Simulation summary

Q: What does r2SCAN+rVV10 give for Zn4Se3S [I-42m]?
A: The bulk elastic modulus is 71 GPa.

Q: What does r2SCAN+rVV10 give for LaIrAs [I41md]?
A: The bulk elastic modulus is 129 GPa.

Task: estimate the r2SCAN+rVV10 result for orthorhombic La4CO3 [No. 65].
Answer: bulk elastic modulus 127 GPa

Task: estimate the r²SCAN result for monoclinic Tb3PdGe3 [No. 12].
Answer: bulk elastic modulus 94 GPa

Task: estimate the r2SCAN+rVV10 result for Er2Si2O7 [P21/c].
Answer: bulk elastic modulus 154 GPa

Q: What does r²SCAN give for rhombohedral Ga3VO7 [No. 160]?
A: The bulk elastic modulus is 153 GPa.

Q: What does r²SCAN give for In5P3Te3 [Pc]?
A: The bulk elastic modulus is 42 GPa.

Task: estimate the r2SCAN+rVV10 result for rhombohedral LiSn4S8 [No. 166].
Answer: bulk elastic modulus 35 GPa